- trigonal Sn2Pb4Se5Te in P3m1, trigonal, neutral antisite Se on the Sn sublattice (site 2 of 2), supercell of 36 atoms: r²SCAN average outward movement of the atoms coordinating the defect site 0.184 Å, largest displacement magnitude among host-lattice atoms 0.917 Å
- Cd2Zn2Se3Te in Pm, neutral Te-on-Zn antisite (site 2 of 4), 32-atom cell: r²SCAN average outward movement of the atoms coordinating the defect site 0.266 Å, largest displacement magnitude among host-lattice atoms 0.412 Å
- monoclinic AlBrI2 in Cm, monoclinic, neutral Br monovacancy, supercell of 36 atoms: HSE06+D3 average outward movement of the atoms coordinating the defect site -0.173 Å, largest displacement magnitude among host-lattice atoms 0.325 Å
- trigonal Al3Ga3P4As2 in P3m1, trigonal, neutral Al monovacancy (site 3 of 3), supercell of 48 atoms: r²SCAN average outward movement of the atoms coordinating the defect site -0.076 Å, largest displacement magnitude among host-lattice atoms 0.114 Å
- monoclinic In2B3N5 in Cm, monoclinic, neutral N monovacancy (site 4 of 5), supercell of 30 atoms: r²SCAN average outward movement of the atoms coordinating the defect site 0.434 Å, largest displacement magnitude among host-lattice atoms 0.435 Å
- trigonal Al4GaIn3N8 in P3m1, trigonal, neutral N monovacancy (site 7 of 8), supercell of 48 atoms: r²SCAN average outward movement of the atoms coordinating the defect site 0.040 Å, largest displacement magnitude among host-lattice atoms 0.611 Å
- Cd3AsCl2Br in Pm, neutral Cl vacancy (2-fold site), 28-atom cell: r²SCAN average outward movement of the atoms coordinating the defect site -0.363 Å, largest displacement magnitude among host-lattice atoms 0.505 Å
- hexagonal PtTi6Ge2 in P-62m, hexagonal, neutral antisite Ti on the Ge sublattice, supercell of 27 atoms: r²SCAN average outward movement of the atoms coordinating the defect site 0.065 Å, largest displacement magnitude among host-lattice atoms 0.157 Å